DFT results

Crystal  Symmetry  Case  Method  Remark  Result  measured
Cd<sub>2</sub>HgS<sub>2</sub>Te  Cm, monoclinic  2 GPa  DFT (PBEsol)  -  volume 26.8 Å³ per atom  -
Ti<sub>2</sub>FeCo<sub>2</sub>  Immm, orthorhombic  uniaxial strain ε = +1% along [001]  EAM (force field)  -  energy relative to the unstrained cell 0.627 meV/atom; uniaxial stress, positive in tension 1.426 GPa  -
A-type yttria  -  -  HSE06 hybrid DFT  -  lattice constant a 3.644 Å; lattice constant c 5.840 Å; density 5.583 g/cm³; mean distance to the nearest neighbour 2.263 Å; shortest distance from Y to its first shell of neighbours 2.189 Å; longest distance from Y to its first shell of neighbours 2.560 Å  Y2O3 (Ia-3): density 5.033 g/cm³ (theoretical (fully dense) density)
Nb<sub>2</sub>Co<sub>2</sub>In  P4/mbm, tetragonal  -  DFT (PBEsol)  -  formation energy -0.17 eV per atom  -
Ca2MoSeO8  I-4  +1.8% shear strain between [110] and [001]  PET-MAD-S 1.6 (machine-learned potential)  -  energy relative to the unstrained cell 0.509 meV/atom; shear stress 0.708 GPa  -
TaPd2Au  I4/mmm  -  DFT (PBEsol)  -  formation energy -0.38 eV per atom  -
MoP2  Cmc21  -1.5% uniaxial strain along [100]  r2SCAN meta-GGA  -  longest distance from P to its first shell of neighbours 2.162 Å; mean transverse strain 0.321 %  -
infinite-layer SrCuO<sub>2</sub>  -  -  PET-OMat-S (machine-learned potential)  -  volume 13.6 Å³ per atom  -
RbCd<sub>4</sub>P<sub>2</sub>Sb  R-3m, rhombohedral  -  DFT (PBEsol)  -  volume 26.6 Å³ per atom  -
Mn2IrO4  P2/m  -  DFT (PBEsol)  without LO-TO splitting  highest zone-center phonon frequency 519 cm⁻¹  -
TaFeIrNi  Pmmm  -  DFT (PBEsol)  -  Young's modulus (Hill average) 353.8 GPa; Poisson's ratio (Hill average) 0.280; longitudinal speed of sound in a polycrystal 5.386 km/s; transverse speed of sound in a polycrystal 2.978 km/s; elastic Debye temperature 420.2 K  -
C<sub>24</sub>H<sub>12</sub>Cl<sub>4</sub>N<sub>4</sub>O<sub>2</sub>S<sub>8</sub>  P-1, triclinic  6 GPa  r2SCAN+D3(BJ)  -  longest distance from S to its first shell of neighbours 1.735 Å; change in volume -17.76 %  -
Ti2FeIr2PdTl2  P-4m2  -  PET-OMat-S (machine-learned potential)  -  bulk modulus 165 GPa  -
CoCrCaC2  I-4m2, No. 119  120° spiral magnetic order  rVV10  -  density of states within about 0.4 eV of the Fermi level 0.726 states/eV per atom; energy relative to the parallel start 3.916 meV per Cr atom  -
LaInSe<sub>3</sub>  R3m, rhombohedral  -  r2SCAN+D3(BJ)  -  hole mass (harmonic mean over directions) 0.968 m_e; shear modulus (Hill average) 15.44 GPa; Young's modulus (Hill average) 39.98 GPa; elastic constant C11 70.93 GPa; elastic constant C12 25.38 GPa  -
TiMo<sub>2</sub>Al<sub>2</sub>  P4/mbm, tetragonal  -  DFT (PBEsol)  -  bulk modulus 177 GPa  -
L10 VRh  -  uniaxial strain ε = +1% along [100]  HISS  -  density of states within about 0.2 eV of the Fermi level 0.737 states/eV per atom; mean Fermi velocity 6.272 10⁵ m/s; energy relative to the unstrained cell 1.645 meV/atom; uniaxial stress, positive in tension 3.522 GPa  -
CsHI2  I4/mcm  -1% uniaxial strain along [100]  r2SCAN+SOC  -  mean electron effective mass 0.68 electron masses  -
Nb8Ru3Zn  P4/mmm  -  DFT (PBEsol)  -  volume 16.2 Å³ per atom  -
CdInSbS  R3m  -  MACE-MPA-0 (machine-learned potential)  -  shear modulus (Hill average) 16.16 GPa; Young's modulus (Hill average) 43.11 GPa; elastic constant C11 66.42 GPa; elastic constant C12 32.25 GPa; elastic constant C13 26.97 GPa; elastic constant C33 84.00 GPa  -
AgZnAsO<sub>4</sub>  I-4, tetragonal  -  r2SCAN meta-GGA  -  mean electron effective mass 0.35 electron masses  -
BeZn<sub>3</sub>TeS<sub>3</sub>  R3m, rhombohedral  -  HSE06 hybrid DFT  -  calculated band gap 2.51 eV  -
NaSbTe<sub>2</sub>  C2/c, monoclinic  -  MACE-MPA-0 (machine-learned potential)  -  shear modulus (Hill average) 9.37 GPa; Young's modulus (Hill average) 23.26 GPa; Poisson's ratio (Hill average) 0.242; longitudinal speed of sound in a polycrystal 2.384 km/s; transverse speed of sound in a polycrystal 1.391 km/s; elastic Debye temperature 141.4 K  -
KCuH<sub>3</sub>  I4/mmm, tetragonal  -  DFT (PBEsol)  without LO-TO splitting  highest zone-center phonon frequency 1554 cm⁻¹  -
AlIn3S4  C2/m  Cm order with 0% unlike pairs  DFT (PBEsol)  -  energy relative to the Pm order 7.951 meV/atom  -
LaTaN<sub>2</sub>O  P3<sub>2</sub>21, trigonal  -  r2SCAN meta-GGA  -  onset of strong absorption (10 per μm) 2.217 eV; reflectance at 589 nm 30.70 %; refractive index at 589 nm 3.442; extinction coefficient at 589 nm 0.369; refractive index at 193 nm 2.185; extinction coefficient at 193 nm 1.414  -
cubic potassium hexachlorostannate(IV)  Fm-3m, cubic  (001) plane strained biaxially by +2%  DFT-LDA  -  energy relative to the unstrained cell 1.725 meV/atom; mean in-plane stress, positive in tension 0.508 GPa  -
ZrTaS<sub>2</sub>Te<sub>2</sub>  P3m1, trigonal  uniaxial strain ε = -2.4% along [1-100]  r2SCAN+D3(BJ)  -  volume 24.4 Å³ per atom  -
SnGeSe<sub>2</sub>  P2<sub>1</sub>/c, monoclinic  -  TPSS  doubtful: it includes the strain energy of another functional's geometry  formation energy -0.39 eV per atom  -
Cs<sub>4</sub>SrCaMg<sub>2</sub>Bi<sub>4</sub>  Ama2, orthorhombic  -  SevenNet-0 (machine-learned potential)  doubtful: it relaxed to a cell whose proportions differ from the given one's by over 8%  bulk modulus 17 GPa  -
CoNiInSb  Pmma, orthorhombic  (100) plane strained biaxially by +1.5%  DFT (PBEsol)  -  density of states within about 0.2 eV of the Fermi level 0.700 states/eV per atom; spin polarisation near the Fermi level -32.81 %; largest spin moment on one atom 0.807 μB; energy relative to the unstrained cell 3.366 meV/atom; mean in-plane stress, positive in tension 2.419 GPa  -
CaLaIr<sub>3</sub>Rh  R-3m, rhombohedral  -  PET-MAD-S 1.6 (machine-learned potential)  -  lowest optical phonon at the zone centre (negative if imaginary) 51.42 cm⁻¹  -